We ran r2SCAN on HSE06 geometries on a substitutional Hf impurity at the Ga site (Hf(Ga)) in ZB AsGa (charge 0, spin 1/2, about D2 symmetry, nucleus: As with 4 Ga at 2.44 to 2.46 Å, 6.23 Å from the atom with the most spin, mean of 4 alike) (remark: another electronic state than HSE06's) and found that its arsenic-75 quadrupolar coupling constant CQ is -5.55 MHz and its N↑ − N↓ in the atom's Voronoi cell is 0.007 electrons.